Calculated properties

| Compound | Space group | System | Functional | Remark | Result |
|---|---|---|---|---|---|
| matlockite-type neodymium oxychloride | - | (001) facet, outermost layer Cl, subsurface Nd, from the bulk band edges | r2SCAN | 4f levels left out | ionization energy 7.5 eV |
| CaV0.625Zr0.375O3 | Pnma | disordered solid solution | r²SCAN+U | - | volume 12 Å³/atom |